With r²SCAN+DMFT at 600 K, paramagnetic, we obtain for MgMo2O4 in Fd-3m a calculated energy gap of the paramagnetic state from dynamical mean-field theory of 0.0 eV.